{"compound": "BaYAgO3", "space_group": "P21/m", "system": "temperature: 600 K", "method": "r2SCAN", "50% quantile of the κL-weighted phonon frequency distribution [cm^-1]": 39, "90% quantile of the κL-weighted phonon frequency distribution [cm^-1]": 191}